Simulation summary

* Mo((CH$_{3}$)$_{3}$CNH)(NH$_{2}$)* dissociation to Mo(NH$_{2}$)* + (CH$_{3}$)$_{3}$CNH* on β-Mo$_{2}$N(001) (Mo/N-terminated): harmonic transition-state theory on rev-vdW-DF2 (remark: this method missed its lab check on barriers) base-10 logarithm of the per-site reverse rate constant in s⁻¹ at 300 °C and unit coverages 11.3
* reaction TiCpCl* → Ti(Cp)* + Cl* on Si-terminated C49-TiSi2(021) (axes a < c < b): harmonic transition-state theory on RPBE//rev-vdW-DF2 (remark: the saddle has no imaginary mode on a rigid slab; the surface itself rearranges; the barrier may be far too high, as the path may not begin at the reactant's lowest pose) base-10 logarithm of the per-site reverse rate constant in s⁻¹ at 300 °C and unit coverages 3.9
* the reaction CoH(PF3)4* → CoH(PF3)3* + PF3* on Co/Si-terminated CoSi(100): harmonic transition-state theory on RPBE//rev-vdW-DF2 (remark: only an estimate, as no saddle converged) base-10 logarithm of the per-site reverse rate constant in s⁻¹ at 300 °C and unit coverages -14.9, log₁₀ of the surface reaction probability per collision from the gas phase at 300 °C -20.5
* RuH$_{2}$(PF$_{3}$)* → RuH(PF$_{3}$)* + H* on Ru(0001): harmonic transition-state theory on optB88-vdW//rev-vdW-DF2 (remark: the same calculation in rev-vdW-DF2 missed its lab check on barriers; a bond is so stretched that an adsorbate may be little more than its pieces; a ligand is bound by another atom than usual; the barrier may be too low, as DFT didn't follow the whole path) base-10 logarithm of the per-site reverse rate constant in s⁻¹ at 300 °C and unit coverages 8.1
* the reaction Al(CH3CH(CH2)CH3)2* + IrCl(CO)3* → Al(CH3CH(CH2)CH3)2Cl* + Ir(CO)3* on Al/Ir-terminated IrAl(110): harmonic transition-state theory on rev-vdW-DF2 (remark: this method missed its lab check on barriers; an adsorbate has partly split; only an estimate, as no saddle converged) base-10 logarithm of the per-site reverse rate constant in s⁻¹ at 300 °C and unit coverages 6.4
* elementary step *SiI$_{3}$OC(CH$_{3}$)(CHC(CH$_{3}$)(O)) → *SiI$_{2}$OC(CH$_{3}$)(CHC(CH$_{3}$)(O)) + *I on the Si termination of IrSi(011) (cell axes b < a < c): harmonic transition-state theory on optB88-vdW//rev-vdW-DF2 (remark: the same calculation in rev-vdW-DF2 missed its lab check on barriers; the barrier may be too low, as DFT didn't follow the whole path) base-10 logarithm of the per-site reverse rate constant in s⁻¹ at 300 °C and unit coverages -4.6, log₁₀ of the surface reaction probability per collision from the gas phase at 300 °C 0.0
* surface reaction Al(C$_{2}$H$_{5}$)$_{3}$Cl(ads) + TaCl$_{4}$(ads) → Al(C$_{2}$H$_{5}$)$_{2}$Cl(ads) + Ta(C$_{2}$H$_{5}$)Cl$_{4}$(ads) on Al-terminated Al$_{3}$Ta(110): harmonic transition-state theory on RPBE//rev-vdW-DF2 (remark: the surface itself rearranges) base-10 logarithm of the per-site reverse rate constant in s⁻¹ at 300 °C and unit coverages 0.1
* the reaction Mo(OH)F4* + H* → MoF4* + H2O* on Mo(110): harmonic transition-state theory on r²SCAN+rVV10//rev-vdW-DF2 (remark: the same calculation in rev-vdW-DF2 missed its lab check on barriers; a lower path, on which other bonds change too, may exist; a lower minimum than the products' lies just after the saddle) base-10 logarithm of the per-site reverse rate constant in s⁻¹ at 300 °C and unit coverages 4.6
* the reaction SiHN(CH3)2* → SiN(CH3)2* + H* on Si-terminated tetragonal MoSi2(112): harmonic transition-state theory on r²SCAN+rVV10//rev-vdW-DF2 (remark: the same calculation in rev-vdW-DF2 missed its lab check on barriers; a lower path, on which other bonds change too, may exist; the barrier may be too low, as DFT didn't follow the whole path) base-10 logarithm of the per-site reverse rate constant in s⁻¹ at 300 °C and unit coverages 7.1
* reaction CpH* → (Cp)* + H* on Al/Ni-terminated NiAl(110) precovered with 6.4 Al(CH3) per nm², supercell area of 0.94 nm²: harmonic transition-state theory on RPBE//rev-vdW-DF2 (remark: the layer rearranges into a higher form than its reference, and a lower one may exist) base-10 logarithm of the per-site reverse rate constant in s⁻¹ at 300 °C and unit coverages -13.9, log10 of the reactive sticking coefficient at 300 °C, neglecting site blocking by the layer -40.5
* SiBrI$_{2}$* → SiI$_{2}$* + Br* on the Si-terminated NbSi$_{2}$(10$\bar{1}$2) surface: harmonic transition-state theory on r²SCAN+rVV10//rev-vdW-DF2 (remark: the same calculation in rev-vdW-DF2 missed its lab check on barriers; the surface itself rearranges) base-10 logarithm of the per-site reverse rate constant in s⁻¹ at 300 °C and unit coverages 3.2
* C$_{2}$H$_{6}$* dissociation to 2 CH$_{3}$* on CsCl-type RuSi(110) with Ru/Si termination: harmonic transition-state theory on RPBE//rev-vdW-DF2 base-10 logarithm of the per-site reverse rate constant in s⁻¹ at 300 °C and unit coverages -5.7, log₁₀ of the surface reaction probability per collision from the gas phase at 300 °C -30.3
* reaction Co(EtCp)* → Co* + (EtCp)* on Al/Co-terminated CoAl(110): harmonic transition-state theory on RPBE//rev-vdW-DF2 (remark: may include the slab's own magnetism; the program warned about an electronic state; DFT didn't follow the whole path) base-10 logarithm of the per-site reverse rate constant in s⁻¹ at 300 °C and unit coverages 5.7
* RhCl(PF₃)₂* + Si* -> Rh(PF₃)₂* + SiCl* on Rh (211): harmonic transition-state theory on optB88-vdW//rev-vdW-DF2 (remark: the same calculation in rev-vdW-DF2 missed its lab check on barriers; the barrier may be far too high, as the path may not begin at the reactant's lowest pose; only an estimate, as no saddle converged; further bonds break past the saddle) base-10 logarithm of the per-site reverse rate constant in s⁻¹ at 300 °C and unit coverages 0.6
* the reaction SiH3Cl* → SiH2Cl* + H* on Si-terminated CoSi2(111): harmonic transition-state theory on RPBE//rev-vdW-DF2 (remark: DFT didn't follow the whole path) base-10 logarithm of the per-site reverse rate constant in s⁻¹ at 300 °C and unit coverages 3.3, log₁₀ of the surface reaction probability per collision from the gas phase at 300 °C -7.1
* dissociation of WCl$_{5}$* into WCl$_{4}$* and Cl* on the Si-terminated (112) surface of tetragonal WSi$_{2}$ precovered with 14.5 Si/nm², supercell area of 1.24 nm²: harmonic transition-state theory on rev-vdW-DF2 (remark: this method missed its lab check on clean surfaces' barriers; the surface itself rearranges; an adsorbed state may be short-lived; the search may have missed a lower arrangement of the layer) base-10 logarithm of the per-site reverse rate constant in s⁻¹ at 300 °C and unit coverages 3.7